Simulation summary

Crystal	Symmetry	Method	Result
CCl$_{3}$F$_{3}$Si	C2/m, no. 12	HSE06+D3	calculated lowest direct bandgap 7.929 eV; reciprocal of the direction-averaged inverse hole effective mass 2.913 m_e
HgAgPS$_{2}$O$_{2}$	C2, no. 5	WC	calculated lowest direct bandgap 1.876 eV